Simulation summary

Task: estimate the r²SCAN result for a random alloy of Hf₀.₇₃₃Np₀.₂₆₇N (space group Fm3̄m).
Answer: site-averaged size of the atomic-sphere spin moment on neptunium 2.63 Bohr magnetons

Task: estimate the r²SCAN+rVV10 result for a random alloy of Hg₀.₈₆₇V₀.₁₃₃Se (space group F4̄3m).
Answer: site-averaged size of the atomic-sphere spin moment on vanadium 2.21 Bohr magnetons

Task: estimate the r²SCAN result for a random alloy of Ni₀.₇₃₃Fe₀.₂₆₇Al (space group Pm3̄m).
Answer: site-averaged size of the atomic-sphere spin moment on iron 1.44 Bohr magnetons and site-averaged size of the atomic-sphere spin moment on nickel 0.05 Bohr magnetons

Task: estimate the r²SCAN result for a random alloy of Ti₀.₂₅Hf₀.₇₅CuSn (space group P6₃mc).
Answer: site-averaged size of the atomic-sphere spin moment on titanium 0.21 Bohr magnetons

Task: estimate the r²SCAN+U result for a random alloy of Co0.25Zn0.75PtF6 (space group R-3).
Answer: site-averaged size of the atomic-sphere spin moment on cobalt 2.64 Bohr magnetons

Task: estimate the r²SCAN result for a random alloy of Mg₀.₂₅Pd₀.₇₅F₂ (space group P4₂/mnm).
Answer: site-averaged size of the atomic-sphere spin moment on palladium 1.36 Bohr magnetons and site-averaged size of the atomic-sphere spin moment on fluorine 0.06 Bohr magnetons

Q: What does r²SCAN give for a random alloy of W₀.₂₅Cr₀.₇₅ (space group Im3̄m)?
A: The site-averaged size of the atomic-sphere spin moment on chromium is 2.21 Bohr magnetons and the site-averaged size of the atomic-sphere spin moment on tungsten is 0.65 Bohr magnetons.

Q: What does r²SCAN give for a random alloy of Zr₆Fe₀.₇₅Pt₀.₂₅Sb₂ (space group P6̄2m)?
A: The site-averaged size of the atomic-sphere spin moment on iron is 1.70 Bohr magnetons.

Q: What does r²SCAN give for a random alloy of Sc₀.₇₅V₀.₂₅N (space group Fm3̄m)?
A: The site-averaged size of the atomic-sphere spin moment on vanadium is 1.23 Bohr magnetons.

Task: estimate the r²SCAN+U result for a random alloy of Ca0.2Sr0.8Ni4O8 (space group R-3m).
Answer: site-averaged size of the atomic-sphere spin moment on nickel 0.43 Bohr magnetons

Q: What does r²SCAN+U give for a random alloy of VTiO₃ (space group C2/c)?
A: The site-averaged size of the atomic-sphere spin moment on vanadium is 1.90 Bohr magnetons and the site-averaged size of the atomic-sphere spin moment on titanium is 0.11 Bohr magnetons.

Task: estimate the r²SCAN result for a random alloy of V₀.₇₅Fe₀.₂₅ (space group Im3̄m).
Answer: site-averaged size of the atomic-sphere spin moment on iron 2.03 Bohr magnetons and site-averaged size of the atomic-sphere spin moment on vanadium 0.50 Bohr magnetons

Task: estimate the r²SCAN result for a random alloy of Ga₁.₅Co₀.₅O₃ (space group C2/m).
Answer: site-averaged size of the atomic-sphere spin moment on cobalt 1.40 Bohr magnetons and site-averaged size of the atomic-sphere spin moment on oxygen 0.07 Bohr magnetons

Q: What does r²SCAN give for a random alloy of Ba1.5Sr0.5CuO3 (space group Immm)?
A: The site-averaged size of the atomic-sphere spin moment on copper is 0.42 Bohr magnetons.

Q: What does r²SCAN+U give for a random alloy of CoPt₀.₂₅Sn₀.₇₅F₆ (space group R3̄)?
A: The site-averaged size of the atomic-sphere spin moment on cobalt is 2.65 Bohr magnetons.

Task: estimate the r²SCAN result for a random alloy of Cr₀.₇₅Ni₀.₂₅B (space group Cmcm).
Answer: site-averaged size of the atomic-sphere spin moment on chromium 0.71 Bohr magnetons and site-averaged size of the atomic-sphere spin moment on nickel 0.05 Bohr magnetons

Task: estimate the r²SCAN result for a random alloy of Ni₀.₇₄₆Ir₀.₂₅₄ (space group Fm3̄m).
Answer: site-averaged size of the atomic-sphere spin moment on nickel 0.80 Bohr magnetons and site-averaged size of the atomic-sphere spin moment on iridium 0.46 Bohr magnetons

Q: What does r²SCAN give for a random alloy of CoCrB (space group I4/mcm)?
A: The site-averaged size of the atomic-sphere spin moment on chromium is 1.14 Bohr magnetons and the site-averaged size of the atomic-sphere spin moment on cobalt is 1.12 Bohr magnetons.

Q: What does r²SCAN give for a random alloy of Ti₅Se₃Te (space group I4/m)?
A: The site-averaged size of the atomic-sphere spin moment on titanium is 0.52 Bohr magnetons.

Task: estimate the r²SCAN+U result for a random alloy of BaNi₀.₅Co₀.₅O₃ (space group P6₃/mmc).
Answer: site-averaged size of the atomic-sphere spin moment on cobalt 0.93 Bohr magnetons

Q: What does r²SCAN+U give for a random alloy of Ni₀.₅Mn₀.₅WO₄ (space group P2/c)?
A: The site-averaged size of the atomic-sphere spin moment on manganese is 4.14 Bohr magnetons and the site-averaged size of the atomic-sphere spin moment on nickel is 1.71 Bohr magnetons.

Q: What does r²SCAN give for a random alloy of GdGa0.875Sc0.125O3 (space group Pnma)?
A: The site-averaged size of the atomic-sphere spin moment on gadolinium is 6.86 Bohr magnetons.

Task: estimate the r²SCAN result for a random alloy of CaZr₀.₇₅Rh₀.₂₅O₃ (space group Pnma).
Answer: site-averaged size of the atomic-sphere spin moment on rhodium 0.53 Bohr magnetons

Q: What does r²SCAN give for a random alloy of In₀.₉₃₈Rh₀.₀₆₂N (space group P6₃mc)?
A: The site-averaged size of the atomic-sphere spin moment on rhodium is 0.28 Bohr magnetons.